LDA predicts that CdSn2O3 (P4/nmm, tetragonal) has a mean atomic volume of 18.0 Å³ per atom.